Computed values

formula & space group & system & method & remark & result & measured \\
\hline
tungstenite (WS$_2$) & P6$_3$/mmc, #194 & N-on-S substitution (NS), +2% (0001) epitaxial strain, dopant fraction 1/16 & GFN1-xTB (tight binding) & - & calculated max. energy gap near E$_F$ 0.557 eV; calculated energy gap between occupied and unoccupied states 0.000 eV & undoped WS2 (2H, P63/mmc): band gap 1.35 eV (bulk) \\
AlBN2 & Cm & (010) surface, 8.1 Å film & HSE06@PBE & - & calculated band gap 3.24 eV & - \\
IrAl3 & R-3m & - & DFT-r2SCAN & - & mean density of states in a window of roughly ±0.2 eV centred on E$_F$ 0.371 states/eV per atom & - \\
monoclinic HfTiS$_4$ & Pc, #7 & Cl-on-S substitution (ClS) (site 4 of 4), 1 out of 16 & LAK & - & total spin magnetic moment of the cell 1.005 μB; max. atomic spin moment m$_s$ 0.795 μB & - \\
trigonal ScAlP$_2$ (11$\bar{2}$0) surface & P3m1, #156 & thickness t = 8.0 Å & DFT-PBE & doubtful: it includes the strain energy of another functional's geometry & γ$_{surf}$ 0.73 J m⁻² & - \\
zincblende HfC & - & - & DFT (LDA) & - & calculated band gap 0.20 eV & - \\
simple cubic Ge (001) surface & Pm$\bar{3}$m, #221 & thickness t = 16.3 Å & MACE-MPA-0 (machine-learned potential) & - & γ$_{surf}$ 0.41 J m⁻² & Ge (Fd-3m): surface energy 1.06 J/m² ({111} implied) \\
TiNbN2 & P4/mmm & - & DFT (LDA) & - & mean density of states in a window of roughly ±0.4 eV centred on E$_F$ 0.451 states/eV per atom & - \\
Sn2PtSSe5 & Cm & sheet, 1 layer & r2SCAN+D3(BJ) & doubtful & ionisation energy 6.34 eV & - \\
orthorhombic MoS$_3$ & Imma, #74 & neutral Mo-site vacancy (VMo), 32-atom simulation cell & DFT-PBEsol & - & average outward movement of the atoms coordinating the defect site 0.088 Å; largest displacement of a host atom 0.335 Å & - \\
tetragonal Sc$_3$AlN$_4$ & I4/mmm, #139 & neutral Al-site vacancy (VAl), 32-atom simulation cell & DFT-PBE & - & average outward movement of the atoms coordinating the defect site 0.200 Å; largest displacement of a host atom 0.201 Å & - \\
monoclinic Hg$_2$ZnTeS$_2$ & Cm, #8 & - & DFT (LDA) & - & calculated energy gap between occupied and unoccupied states 0.156 eV & - \\